First-principles data

InAl2GaAs3Sb in Cm by HSE06 (remark: doubtful: it includes the strain energy of another functional's geometry) -> energy of mixing from InGa3As3Sb and InAl3As3Sb in the Cm structure 9.690 meV/atom
CsCl-type ScAg by PBEsol -> density of states within about 0.2 eV of the Fermi level 0.836 states/eV per atom, mean Fermi velocity 4.427 10⁵ m/s
InGaAlP3 (11-20) in P3m1, 4.0 Å slab by PBEsol -> calculated band gap 1.91 eV
Ba2ZnGe2O7 in P-42_1m by r2SCAN -> formation energy -2.42 eV/atom
ZrIrNi2Si4 in Pm by PET-OMat-S (machine-learned potential) -> shear modulus (Hill average) 59.10 GPa, Young's modulus (Hill average) 157.0 GPa, highest zone-centre vibration of the computed cell 433.2 cm⁻¹, Poisson's ratio (Hill average) 0.328, longitudinal speed of sound in a polycrystal 5.569 km/s, transverse speed of sound in a polycrystal 2.817 km/s
ScInGa2Al4O12 in P1 by PBEsol -> hole mass (harmonic mean over directions) 4.410 m_e, energy of mixing from InGaAl2O6 and ScGaAl2O6 in the Cm structure 2.541 meV/atom
wurtzite BP (11-20) in P6_3mc, 4.7 Å slab by r2SCAN -> surface energy 1.84 J/m2
PdIr (10-11) in R-3m, 9.4 Å slab by RPBE -> density of states within about 0.2 eV of the Fermi level 1.283 states/eV per atom
Co3Pd in Pmm2, Cu substituting for Co (site 3 of 3), 16.7% Cu by r2SCAN -> density of states within about 0.4 eV of the Fermi level 0.832 states/eV per atom, spin polarisation near the Fermi level -67.68 %, net spin moment of the cell 10.21 μB, largest spin moment on one atom 2.086 μB
rock-salt CsH in Fm-3m by PBEsol -> static dielectric constant 9.7
InGa2Al2Sb5 (11-20) in R3m, 6.6 Å slab by r2SCAN -> ionization potential 4.95 eV
NbMo2S6 in Cm by rev-vdW-DF2 -> calculated band gap 0.00 eV
HfTiO4 (100) in C2, 7.3 Å slab by PBEsol -> calculated smallest direct gap 3.119 eV
osbornite (TiN), neutral H interstitial (H_i), supercell size: 32 atoms by PBE -> density of states within about 0.4 eV of the Fermi level 0.401 states/eV per atom
LiSbSe2, S substituting for Se (6-fold site) in a sheet, 1 in 16 by PBE+D3(BJ) (remark: doubtful: it includes the strain energy of another functional's geometry) -> substitution energy -0.24 eV
ScGaAl2O6 in R3, neutral vacant O site (VO) (site 1 of 2), 40-atom cell, chemical potentials of the pure elements by PBEsol -> formation energy 6.41 eV
Ti3VCN in Imm2 by PET-OMAD-S (machine-learned potential) (remark: without LO-TO splitting) -> highest zone-center phonon 720 cm-1
MoRuN2 in P63/mmc, (11-20) surface, 7.1 Å film by r2SCAN+rVV10 -> work function 4.67 eV
L10 AgPd by PBE -> bulk modulus 126 GPa
InAlO3 in R3c, (11-20) surface, 5.2 Å film by PBE+D3 -> ionization potential 6.41 eV
Sc3AlInN5 in Cm by PET-MAD-S 1.6 (machine-learned potential) -> formation energy -1.55 eV/atom
GaBAsSb in R3m, neutral vacant As site (VAs), 28-atom cell, chemical potentials of the pure elements by LDA -> formation energy 2.52 eV
BiVP2Br2 in Pm, neutral P vacancy (next to 2 V), 24-atom cell by PBE+D3(BJ) -> largest shift of a host atom 1.071 Å
Mg2Pd3O8 in P6_3mc, Ir on the Pd site (IrPd), 1 out of 6 by r2SCAN (remark: doubtful) -> net spin moment of the cell 1 μB, largest spin moment on one atom 0.424 μB